Calculated properties

Compound & Symmetry & System & Theory & Result \\
\hline
Lu2Ni2In & P4/mbm & (100) surface, 3.6 Å film & optPBE-vdW & density of electronic states g(E) within roughly 0.2 eV on either side of the Fermi level 0.668 states/eV per atom \\
V₆GeSb & Pm3̄, No. 200 & - & PBEsol+DMFT & largest paramagnetic-state d-shell local moment at long times 0.249 μ_B; max. d-shell μ_inst 1.896 μ_B \\
Mg2Cd3S5 & R-3m & - & r2SCAN & unit-cell edge length a 3.790 Å; unit-cell parameter c 46.48 Å; crystallographic density Dx 4.707 g/cc; average nearest-neighbor distance ⟨dNN⟩ 2.663 Å; min. internuclear distance 2.631 Å \\
Ru₂SrGe₂ & Fddd, No. 70 & - & r2SCAN & ΔHf -0.55 eV atom⁻¹ \\